Calculated properties

According to r²SCAN shifted to the HSE06 gap, Li<sub>2</sub>HfZrPt<sub>2</sub>Ga<sub>2</sub> (P-4m2, No. 115) has a refractive index n (λ → ∞) of 3.89, an ion-clamped dielectric constant of 15.1, a 589 nm refractive index of 4.84, a Δn(λ → ∞) of 0.002, a Δn(589 nm) of 0.001 and a direct optical absorption onset E<sub>onset</sub> at 1 μm⁻¹ of 2.41 eV.